Calculated properties

formula  case  method  remark  log10 of the site-normalised net rate (s⁻¹) at 250 °C, parallel reactions not considered  log10 of the site-normalised net rate (s⁻¹) at 400 °C, parallel reactions not considered  log10 of the site-normalised net rate (s⁻¹) at 550 °C, parallel reactions not considered
a-SiO2 (4.1 OH/nm²)  reaction O-H* + MoCl5 → O-MoCl4* + HCl at a full inhibitor layer of dichlorodimethylsilane (bound by SiMe2Cl2 + H* → SiC2H6Cl* + HCl; 2.8 per nm²), 1.45 nm² periodic slab, gas held at 10 Pa  transition-state theory on optB88-vdW//r2SCAN+rVV10  not checked against measurements; one patch of a glass that a learned potential made; the slab has a lower form; with estimated vibrations  -7.9  -6.6  -5.7